With rev-vdW-DF2//r2SCAN+rVV10, we obtain for a full inhibitor layer of 1,3-diisopropylimidazol-2-ylidene (bound by IiPr → C9H15N2* + ½ H2) on clean Ru(0001) (inhibitor coverage 1.9 nm⁻² (molecules), 1.57 nm² cell) (remark: r2SCAN+rVV10 missed its lab check on layers' densities and losses) a mean reaction energy per molecule of -1.82 eV and a reaction energy of putting back the most weakly held molecule of -1.07 eV.